First-principles data

| Crystal | System | Functional | Remark | Result |
|---|---|---|---|---|
| oxygen vacancy (V_O) in amorphous gallium zinc oxide with Ga:Zn = 5:1 | structure 2, 174 atoms per cell | HSE06 (relaxed in HSE06) + transition-state theory with r2SCAN prefactors | a learned potential made the glass; not checked against measurements | base-10 logarithm of the defect diffusivity in cm²/s at 100 °C in the +2 charge state -23.4; base-10 logarithm of the defect diffusivity in cm²/s at 200 °C in the +2 charge state -18.7; base-10 logarithm of the defect diffusivity in cm²/s at 300 °C in the +2 charge state -15.7; base-10 logarithm of the defect diffusivity in cm²/s at 400 °C in the +2 charge state -13.6 |
| an O vacancy in amorphous InGaZnO4 of low density (4.75 g/cm³) | mean over samples | DD-PBE0 + transition-state theory with r2SCAN prefactors | a learned potential made the glass; not checked against measurements | base-10 logarithm of the defect diffusivity in cm²/s at 100 °C in the +2 charge state -24.0; base-10 logarithm of the defect diffusivity in cm²/s at 200 °C in the +2 charge state -19.2; base-10 logarithm of the defect diffusivity in cm²/s at 300 °C in the +2 charge state -16.1; base-10 logarithm of the defect diffusivity in cm²/s at 400 °C in the +2 charge state -13.9 |
| interstitial H in amorphous In-Ga-Zn oxide (In:Ga:Zn = 2:2:1) | 168-atom sample no. 8 | DD-PBE0 + transition-state theory with r2SCAN prefactors | a learned potential made the glass; the activation energy is too high, to judge by measurements | base-10 logarithm of the defect diffusivity in cm²/s at 100 °C in the +1 charge state -18.5; base-10 logarithm of the defect diffusivity in cm²/s at 200 °C in the +1 charge state -14.8; base-10 logarithm of the defect diffusivity in cm²/s at 300 °C in the +1 charge state -12.3; base-10 logarithm of the defect diffusivity in cm²/s at 400 °C in the +1 charge state -10.6 |
| oxygen vacancy in amorphous indium–gallium–zinc oxide (In:Ga:Zn atomic ratio 3:1:2) | structure 3, 168 atoms per cell | HSE06 (relaxed in HSE06) + transition-state theory with r2SCAN prefactors | a learned potential made the glass; not checked against measurements; corrected for the glass's own relaxation | base-10 logarithm of the defect diffusivity in cm²/s at 100 °C in the +2 charge state -20.5; base-10 logarithm of the defect diffusivity in cm²/s at 200 °C in the +2 charge state -16.4; base-10 logarithm of the defect diffusivity in cm²/s at 300 °C in the +2 charge state -13.7; base-10 logarithm of the defect diffusivity in cm²/s at 400 °C in the +2 charge state -11.9 |
| oxygen vacancy (V_O) in amorphous indium gallium oxide with In:Ga = 1:2 | structure 2, 180 atoms per cell | HISS + transition-state theory with r2SCAN prefactors | a learned potential made the glass; not checked against measurements; corrected for the glass's own relaxation | base-10 logarithm of the defect diffusivity in cm²/s at 100 °C in the +2 charge state -25.1; base-10 logarithm of the defect diffusivity in cm²/s at 200 °C in the +2 charge state -20.0; base-10 logarithm of the defect diffusivity in cm²/s at 300 °C in the +2 charge state -16.8; base-10 logarithm of the defect diffusivity in cm²/s at 400 °C in the +2 charge state -14.4 |
| oxygen vacancy in amorphous indium–gallium–zinc oxide (In:Ga:Zn atomic ratio 1:1:2) | structure 7, 162 atoms per cell | HISS + transition-state theory with r2SCAN prefactors | a learned potential made the glass; not checked against measurements; corrected for the glass's own relaxation | log10 of the effective defect diffusivity in cm²/s at 100 °C, Fermi level at the conduction band minimum, including trapping at charge 0 -24.8; log10 of the effective defect diffusivity in cm²/s at 200 °C, Fermi level at the conduction band minimum, including trapping at charge 0 -19.6; log10 of the effective defect diffusivity in cm²/s at 300 °C, Fermi level at the conduction band minimum, including trapping at charge 0 -16.2; log10 of the effective defect diffusivity in cm²/s at 400 °C, Fermi level at the conduction band minimum, including trapping at charge 0 -13.8 |
| H interstitial in amorphous Ga-Zn-O (Ga:Zn = 1:1) | structure 4, 162 atoms per cell | HISS + transition-state theory with r2SCAN prefactors | a learned potential made the glass; the activation energy is too high, to judge by measurements; the highest saddle's energy is only estimated | log10 of the effective defect diffusivity in cm²/s at 100 °C, Fermi level at the conduction band minimum, including trapping at charge -1 -24.6; log10 of the effective defect diffusivity in cm²/s at 200 °C, Fermi level at the conduction band minimum, including trapping at charge -1 -19.6; log10 of the effective defect diffusivity in cm²/s at 300 °C, Fermi level at the conduction band minimum, including trapping at charge -1 -16.4; log10 of the effective defect diffusivity in cm²/s at 400 °C, Fermi level at the conduction band minimum, including trapping at charge -1 -14.1 |
| a-In-Ga-Zn-O (In:Ga:Zn = 3:1:1) containing an H_i defect | average of all samples | HSE06 + transition-state theory with r2SCAN prefactors | a learned potential made the glass; the activation energy is too high, to judge by measurements | log10 of the effective defect diffusivity in cm²/s at 100 °C, Fermi level at the conduction band minimum, including trapping at charge -1 -18.5; log10 of the effective defect diffusivity in cm²/s at 200 °C, Fermi level at the conduction band minimum, including trapping at charge -1 -14.9; log10 of the effective defect diffusivity in cm²/s at 300 °C, Fermi level at the conduction band minimum, including trapping at charge -1 -12.5; log10 of the effective defect diffusivity in cm²/s at 400 °C, Fermi level at the conduction band minimum, including trapping at charge -1 -10.8 |